* orthorhombic MnAlSi [Fdd2]: r2SCAN crystallographic density D_x 4.93 g/cm³, E_compound − E_competing phases 61 meV atom⁻¹, cohesive energy (E_coh) 4.09 eV per atom
* trigonal PbGe2Br3Cl3 [P31m]: rev-vdW-DF2 crystallographic density D_x 4.47 g/cm³, E_compound − E_competing phases 34 meV atom⁻¹
* CaAl4 [I4/mmm]: r2SCAN crystallographic density D_x 2.34 g/cm³, E_compound − E_competing phases -10 meV atom⁻¹, D(E_F) 0.28 per eV per atom [experimental value: CaAl4 (phase not stated): density 2.33 g/cm³ (X-ray density)]
* cubic LiY2Ga [Fm-3m]: PBEsol crystallographic density D_x 4.67 g/cm³, D(E_F) 0.71 per eV per atom
* tetragonal La2LuTl [P4/mmm]: r2SCAN crystallographic density D_x 8.95 g/cm³, E_compound − E_competing phases 72 meV atom⁻¹, cohesive energy (E_coh) 3.82 eV per atom, D(E_F) 0.88 per eV per atom
* Cd5Te4Cl2 [R3m]: r2SCAN+rVV10 crystallographic density D_x 5.16 g/cm³, E_compound − E_competing phases 58 meV atom⁻¹, cohesive energy (E_coh) 2.46 eV per atom
* tetragonal K2MgPdF6 [I4/mmm], no spin: rev-vdW-DF2 crystallographic density D_x 3.57 g/cm³
* NaLi2CoF6 [P1]: r2SCAN+U crystallographic density D_x 3.29 g/cm³